Simulation summary

HSE06 ΔSCF run on SiO2 on Si(001) under 1.5% biaxial tension, Si atom (bonded to 3 O at 1.62 to 1.64 Å and 1 Si at 2.42 Å; 1.2 Å from the defect's centre; 3.2 Å into the amorphous SiO2 from the interface) at an O vacancy (charge 0; 2.6 Å into the amorphous SiO2 from the interface) in a stack (remark: atoms' shifts narrowly missed their lab check; one small model of the interface; the frozen core made Si's shifts 12% too large in test molecules) finished: Si 2p core-level shift relative to the same atom in the defect-free structure = -0.74 eV